{"formula": "Rh on In2AsP(001)", "xc": "DFT-r2SCAN", "interfacial energy γ [J/m^2]": -0.420}
{"formula": "In/BP (001)", "xc": "DFT-r2SCAN", "interfacial energy γ [J/m^2]": 0.933}
{"formula": "Ir2Si/Ge (111)", "xc": "DFT-r2SCAN", "interfacial energy γ [J/m^2]": 0.881}
{"formula": "Gd3Si5/AlGaAs2 (001)", "xc": "DFT-r2SCAN", "interfacial energy γ [J/m^2]": -0.139}
{"formula": "Y5Ge3/Ge (111)", "xc": "DFT-r2SCAN", "interfacial energy γ [J/m^2]": -0.0456}
{"formula": "TaC/BAs (001)", "xc": "DFT-r2SCAN", "interfacial energy γ [J/m^2]": 2.00}
{"formula": "PdSi/Si (110)", "xc": "DFT-r2SCAN", "interfacial energy γ [J/m^2]": 0.988}
{"formula": "Ni2Si/GaSb (110)", "xc": "DFT-r2SCAN", "interfacial energy γ [J/m^2]": 0.995}
{"formula": "HfSi on SiGe(001)", "xc": "DFT-r2SCAN", "interfacial energy γ [J/m^2]": 1.69}
{"formula": "TaSi2/Ge (110)", "xc": "DFT-r2SCAN", "interfacial energy γ [J/m^2]": 1.34}
{"formula": "TaGe2/InAlAs2 (001)", "xc": "DFT-r2SCAN", "interfacial energy γ [J/m^2]": 1.13}
{"formula": "TiN on CdTe(110)", "xc": "DFT-r2SCAN", "interfacial energy γ [J/m^2]": 1.54}
{"formula": "Ag/Ga2AsP (001)", "xc": "DFT-r2SCAN", "interfacial energy γ [J/m^2]": 0.950}
{"formula": "Cu/Ga2AsP (001)", "xc": "DFT-r2SCAN", "interfacial energy γ [J/m^2]": 1.26}
{"formula": "TaGe2 on ZnS(001)", "xc": "DFT-r2SCAN", "interfacial energy γ [J/m^2]": 1.10}
{"formula": "PtGe/Si (111)", "xc": "DFT-r2SCAN", "interfacial energy γ [J/m^2]": 0.0775}
{"formula": "TiC/Si (111)", "xc": "DFT-r2SCAN", "interfacial energy γ [J/m^2]": 1.18}
{"formula": "Gd5Si3/Ge (001)", "xc": "DFT-r2SCAN", "interfacial energy γ [J/m^2]": -0.509}
{"formula": "ZrSi2 on InAlP2(110)", "xc": "DFT-r2SCAN", "interfacial energy γ [J/m^2]": 0.527}
{"formula": "Tl/AlGaSb2 (001)", "xc": "DFT-r2SCAN", "interfacial energy γ [J/m^2]": 0.470}
{"formula": "Y/Ge (001)", "xc": "DFT-r2SCAN", "interfacial energy γ [J/m^2]": -3.29}
{"formula": "Zr5Si3/Ge (001)", "xc": "DFT-r2SCAN", "interfacial energy γ [J/m^2]": 0.191}
{"formula": "Zn on ZnS(001)", "xc": "DFT-r2SCAN", "interfacial energy γ [J/m^2]": 0.732}
{"formula": "Ca on GaAs(001)", "xc": "DFT-r2SCAN", "interfacial energy γ [J/m^2]": -3.76}